1. polar o-phase (Pca21) HfO2 (111) film with 5 layers of metal ions and vacuum on both sides, polar axis along c, under +1.5% biaxial strain, clean surfaces: r²SCAN+rVV10 (remark: not checked against measurements) film-center polar displacement along the bulk polar direction divided by the bulk polar displacement 78 %, abs. IP polar displacement, cations vs. anions, film center 0.216 Å, polar cation shift u⊥ w.r.t. anions (film center, toward the + face) 0.062 Å
2. a free-standing (111) film of 8 cation layers cut from polar orthorhombic (Pca21) Hf0.5Zr0.5O2, polar axis c, Hf and Zr in alternate planes, with 4 × (O replaced by 2 F) on each face per 45 Å² cell: r²SCAN+rVV10 (remark: not checked against measurements) film-center polar displacement along the bulk polar direction divided by the bulk polar displacement 74 %, abs. IP polar displacement, cations vs. anions, film center 0.218 Å, polar cation shift u⊥ w.r.t. anions (film center, toward the + face) 0.059 Å
3. a free-standing (001) film of 6 cation layers cut from polar orthorhombic (Pca21) ZrO2, polar axis c, with 1 × (O replaced by N on the positive face and O replaced by F on the negative face) per 27 Å² cell: r²SCAN+rVV10 (remark: not checked against measurements) film-center polar displacement along the bulk polar direction divided by the bulk polar displacement 109 %, abs. IP polar displacement, cations vs. anions, film center 0.013 Å, polar cation shift u⊥ w.r.t. anions (film center, toward the + face) 0.316 Å
4. a free-standing (10-10) film of 6 cation layers cut from wurtzite (P63mc) AlN, 2×1 cell, with 3 H2O taken up on each face per 31 Å² cell: r²SCAN+rVV10 (remark: not checked against measurements) film-center polar displacement along the bulk polar direction divided by the bulk polar displacement 100 %, abs. IP polar displacement, cations vs. anions, film center 0.588 Å, magnitude of the out-of-plane cation–anion polar displacement at the film center 0.000 Å